DFT results

binary-encounter-Bethe (BEB) theory on Hartree-Fock orbitals with an ωB97M-V threshold run on gaseous B(CH2Ph)Cl2, name: (benzyl)dichloroborane (remark: not checked against measurements) finished: peak total electron-impact ionization cross section = 22.2 Å², electron energy at the peak of the ionization cross section = 74 eV
binary-encounter-Bethe (BEB) theory on Hartree-Fock orbitals with an ωB97M-V threshold run on gaseous AuMe3(PMe3), name: trimethyl(trimethylphosphine)gold (remark: not checked against measurements; Hartree-Fock's electronic state may differ from DFT's) finished: peak total electron-impact ionization cross section = 26.9 Å², electron energy at the peak of the ionization cross section = 74 eV
binary-encounter-Bethe (BEB) theory on Hartree-Fock orbitals with an ωB97M-V threshold run on gaseous HfMe(NMe2)2, name: bis(dimethylamido)(methyl)hafnium (remark: not checked against measurements; Hartree-Fock's electronic state may differ from DFT's) finished: peak total electron-impact ionization cross section = 23.6 Å², electron energy at the peak of the ionization cross section = 72 eV
binary-encounter-Bethe (BEB) theory on Hartree-Fock orbitals with an ωB97M-V threshold run on gaseous YCl2(SMe), name: dichloro(methanethiolato)yttrium (remark: not checked against measurements; Hartree-Fock's electronic state may differ from DFT's) finished: peak total electron-impact ionization cross section = 16.7 Å², electron energy at the peak of the ionization cross section = 68 eV
binary-encounter-Bethe (BEB) theory on Hartree-Fock orbitals with an ωB97M-V threshold run on gaseous FeO, name: iron monoxide (remark: not checked against measurements; its ionization threshold is unsure; Hartree-Fock's electronic state may differ from DFT's) finished: peak total electron-impact ionization cross section = 4.59 Å², electron energy at the peak of the ionization cross section = 89 eV
binary-encounter-Bethe (BEB) theory on Hartree-Fock orbitals with an ωB97M-V threshold run on gaseous Si2H5(NiPr2), name: (diisopropylamino)disilane finished: peak total electron-impact ionization cross section = 25.8 Å²
binary-encounter-Bethe (BEB) theory on Hartree-Fock orbitals with an ωB97M-V threshold run on gaseous ScH2, name: scandium dihydride (remark: not checked against measurements; Hartree-Fock's electronic state may differ from DFT's) finished: peak total electron-impact ionization cross section = 5.75 Å², electron energy at the peak of the ionization cross section = 54 eV
binary-encounter-Bethe (BEB) theory on Hartree-Fock orbitals with an ωB97M-V threshold run on gaseous GaCl2(dmae), name: dichloro(2-dimethylaminoethoxo)gallium (remark: not checked against measurements) finished: peak total electron-impact ionization cross section = 21.4 Å², electron energy at the peak of the ionization cross section = 80 eV